Computed values

Ag2HgGeSe2S2 (space group C2)
functional: r2SCAN+rVV10
cell volume per atom: 24.0 Å³/atom

Rb2W2O7 (rubidium ditungstate) (space group C2/c), start: HSE06
functional: derived from G0W0@HSE06
ΔEg (G₀W₀ − HSE06): 1.82 eV

Mn4O(PO4)2 (space group P21/c), (100) surface
functional: r2SCAN+U
surface energy per unit area: 0.59 J/m^2

BaNi2Si2 (space group Cmcm)
functional: DFT (r2SCAN)
magnetization M: 0.00 Bohr magnetons per atom

Mg4Rh7P6 (space group Im-3m)
functional: DFT (r2SCAN)
magnetization M: 0.00 Bohr magnetons per atom

pyrochlore Ho2V2O7
functional: DFT (r2SCAN)
cell volume per atom: 11.2 Å³/atom

Li4Ni3O3F4 (space group I4/mmm)
functional: r2SCAN+U
shear modulus: 77 GPa
Young's modulus E: 191 GPa

Mg2Si5N8 (space group Pmn21)
functional: diffusion Monte Carlo on cohesion (with LDA's fixed nodes)
E_coh (DMC): 5.566 eV/atom

bixbyite-type iron sesquioxide
functional: r2SCAN+U
net moment per magnetic atom from an unconstrained noncollinear calculation: 0.00 μ_B

zircon-type NbBO4
functional: DD-r2SCANH with spin-orbit coupling
computed E_gap: 4.72 eV

NaTlO2 (space group R-3m)
functional: hybrid DFT (HSE06)
computed minimum vertical gap between the valence and conduction bands: 1.95 eV
computed Eg (with SOC): 1.80 eV

TaMnAl (space group Imma)
functional: DFT (r2SCAN)
magnetization M: 0.00 Bohr magnetons per atom

MgBeTe2 (space group I-42d)
functional: DFT (r2SCAN)
shear modulus: 23 GPa
Young's modulus E: 60 GPa

BaPt2As2(110) surface (space group I4/mmm)
functional: DFT (r2SCAN)
surface energy per unit area: 0.66 J/m^2

ordered CaSe0.8S0.2 (space group Immm)
functional: DFT (r2SCAN)
shear modulus: 37 GPa
Young's modulus E: 91 GPa

Pr4FeSn8 (space group Pmm2)
functional: DFT (r2SCAN)
shear modulus: 37 GPa
Young's modulus E: 92 GPa

α-lanthanum metaborate
functional: hybrid DFT (HSE06)
HSE06 Young's modulus: 143 GPa
shear modulus: 55 GPa
bulk modulus B: 122 GPa

Nb3Al2(111) surface (space group P4/mbm)
functional: DFT (r2SCAN)
surface energy per unit area: 2.46 J/m^2

RuBe2 (space group Fd-3m)
functional: DFT (r2SCAN)
shear modulus: 140 GPa
Young's modulus E: 345 GPa

ScCu3Ga2 (space group P6/mmm)
functional: DFT (r2SCAN)
bulk modulus: 120 GPa

Nd5Ru19P12 (space group P-62m)
functional: DFT (r2SCAN)
formation enthalpy: -0.90 eV/atom

CoH6C4O6 (space group P2_1/c)
functional: r2SCAN+U+rVV10
computed minimum vertical gap between the valence and conduction bands: 3.64 eV

Mg2ZnWO6 (space group R3)
functional: hybrid DFT (HSE06)
HSE06 Young's modulus: 200 GPa
G_HSE06: 79 GPa
bulk modulus B: 144.1 GPa

ordered CuGaTe1.5S0.5 (space group C2)
functional: HSE06+D3
magnetization M: 0.00 Bohr magnetons per atom